{"formula": "TiNb₂Co₄Ge₄", "sg": "Imm2", "xc": "r2SCAN meta-GGA", "electronic density of states near the Fermi level (within about 0.4 eV) [states/eV per atom]": 0.631, "Ti₃Co₄Ge₄–Nb₃Co₄Ge₄ mixing energy (Immm endmembers as reference) [meV per atom]": -7.629}
{"formula": "LaAg₂O₄", "sg": "I4₁/a", "xc": "DFT-LDA", "electronic density of states near the Fermi level (within about 0.4 eV) [states/eV per atom]": 0.478}
{"formula": "Ru₅AuGa₆", "sg": "Immm", "case": "V_Ru× (site 1 of 3), periodic cell with 24 atoms", "xc": "DFT (PBEsol)", "electronic density of states near the Fermi level (within about 0.4 eV) [states/eV per atom]": 0.471}
{"formula": "LaCu₃O₄", "sg": "Pm3̄n", "xc": "r2SCAN meta-GGA", "electronic density of states near the Fermi level (within about 0.4 eV) [states/eV per atom]": 0.405}
{"formula": "WMo₂Al", "sg": "P4₂/mmc", "xc": "HSE06 hybrid DFT", "electronic density of states near the Fermi level (within about 0.4 eV) [states/eV per atom]": 0.358, "arithmetic mean of the Voigt and Reuss shear moduli [GPa]": 142.7, "VRH Young's modulus [GPa]": 361.3, "elastic constant C11 [GPa]": 495.4, "elastic constant C12 [GPa]": 146.9, "elastic constant C13 [GPa]": 126.4}
{"formula": "CuFeCo₄Se₈", "sg": "I4̄m2", "xc": "r2SCAN+rVV10", "remark": "not the ground state", "electronic density of states near the Fermi level (within about 0.4 eV) [states/eV per atom]": 0.360, "spin polarization near EF [%]": -13.40, "largest on-site spin moment [Bohr magnetons]": 3.283}
{"formula": "Ta₄B₇P", "sg": "Pmm2", "case": "mid pair", "xc": "HSE06 hybrid DFT", "electronic density of states near the Fermi level (within about 0.4 eV) [states/eV per atom]": 0.297}
{"formula": "BaMgAu", "sg": "P31m", "xc": "r2SCAN+SOC", "electronic density of states near the Fermi level (within about 0.4 eV) [states/eV per atom]": 0.650}
{"formula": "Ba4PdZn3", "sg": "Pmm2", "case": "neutral Pd vacancy, 32-atom cell", "xc": "r2SCAN meta-GGA", "electronic density of states near the Fermi level (within about 0.4 eV) [states/eV per atom]": 0.885}
{"formula": "CuRh2O4", "sg": "Fd-3m", "case": "neutral Rh vacancy, 28-atom cell", "xc": "WC", "electronic density of states near the Fermi level (within about 0.4 eV) [states/eV per atom]": 0.834, "spin polarization near EF [%]": -3.11, "net spin magnetic moment per cell [Bohr magnetons]": 0.897, "largest on-site spin moment [Bohr magnetons]": 0.102}
{"formula": "Ti2TaZn6", "sg": "P6/mmm", "case": "Ag substituting for Zn, 1 in 18", "xc": "r2SCAN meta-GGA", "electronic density of states near the Fermi level (within about 0.4 eV) [states/eV per atom]": 0.651}
{"formula": "Ti₂Mo₆CN₃", "sg": "C2", "case": "Oᵢ×, periodic cell with 36 atoms", "xc": "DFT (PBEsol)", "electronic density of states near the Fermi level (within about 0.4 eV) [states/eV per atom]": 0.487}
{"formula": "ordered Ta₀.₆₂₅Nb₀.₃₇₅C", "sg": "R3̄m", "case": "O_C (site 1 of 4), O doping level: 12.5%", "xc": "optB86b-vdW", "electronic density of states near the Fermi level (within about 0.4 eV) [states/eV per atom]": 0.357}
{"formula": "ZrPd5As", "sg": "P4/mmm", "case": "neutral As vacancy, 28-atom cell", "xc": "HSE06 hybrid DFT", "electronic density of states near the Fermi level (within about 0.4 eV) [states/eV per atom]": 0.194}
{"formula": "Fe₂Ga₂S₅", "sg": "P6₃/mmc", "xc": "r2SCAN meta-GGA", "remark": "not the ground state", "electronic density of states near the Fermi level (within about 0.4 eV) [states/eV per atom]": 0.485, "spin polarization near EF [%]": -95.50, "largest on-site spin moment [Bohr magnetons]": 3.547}
{"formula": "LaAg₂Si₂", "sg": "I4/mmm", "xc": "r2SCAN meta-GGA", "electronic density of states near the Fermi level (within about 0.4 eV) [states/eV per atom]": 0.256}